According to PBEsol, ScInSi2O7 in C2, #5 has an εs of 9.8.